r2SCAN predicts that Ti5Pd4In [Pmmm] has a number of 5p electrons per indium atom in filled states of 2.6 and a DOS-weighted average of E − E<sub>F</sub> over occupied In 5p states of -3.13 eV.
r2SCAN gives Mg<sub>2</sub>Ir<sub>2</sub>B [#65] a hyperbolic bandwidth of 0.47 eV and a mean ε2 over 800–2500 nm (interband only, no Drude term) of 14.